| formula | symmetry | system | method | result |
|---|---|---|---|---|
| AlC2NbTi2 | P3m1 | - | SevenNet-0 (machine-learned potential) | compression modulus 167 GPa |
| perite BiClO2Pb | - | -3% biaxial strain in the (100) plane | DFT (PBE) | energy relative to the unstrained structure 12.85 meV per atom; avg. in-plane stress (+ = tension) -3.508 GPa |
| ordered AlSe0.5S0.5 | - | two-dimensional structure, +1.5% biaxial strain in its plane | hybrid DFT (HSE06) | valence band maximum below the vacuum level 6.51 eV |
| alpha-germanium monotelluride | R3m | +1.5% uniaxial strain along [11-20], other dimensions held | PBE0@PBE | calculated smallest direct gap 1.292 eV |
| B8CrW | C2/m | +1.6% biaxial strain in the (010) plane | PET-OMat-S (machine-learned potential) | energy relative to the unstrained structure 9.232 meV per atom; avg. in-plane stress (+ = tension) 11.18 GPa |
| VNbO4 | I-4m2 | spins alternating (001) planes | DFT (PBEsol) | largest on-site spin moment 1.323 μ_B; total energy referenced to the ferromagnetically initialised calculation 10.79 meV per V atom |
| B2HgO6Sr2 | R-3m | on the lattice of Ba2HgB2O6 | HSE06@PBE | calculated energy band gap 2.95 eV |
| AlB3As4 | Imm2 | - | PBE+D3(BJ) | volume 19.0 Å^3/atom |